{"compound": "(001)-oriented monoclinic HfO2 with an aminated surface of 3.8 NH2 bridges and 3.8 OH bridges per nm²", "system": "MoF6 adsorbed, A = 1.06 nm² per cell", "method": "HSE06-D3(BJ)//r²SCAN+rVV10", "remark": "not checked against measurements; includes a surface proton's move; the slab has a lower form", "molecular E_ads, negative for exothermic adsorption [eV]": -1.35}
{"compound": "clean (100)-oriented TiN surface", "system": "reaction [C4H9S]* + Mo(CO)6 → [C4H9S]Mo(CO)5* + CO at a full inhibitor layer of butanethiol (bound by BuSH → C4H9S* + ½ H2; 5.6 per nm²), less one molecule per cell,, A = 1.78 nm² per cell", "method": "r²SCAN+rVV10", "remark": "an unconfirmed saddle; the reference layer relaxed to a lower form", "reacting Mo–S bond distance at the saddle point [Å]": 3.39, "reacting Mo–C bond distance at the saddle point [Å]": 2.48}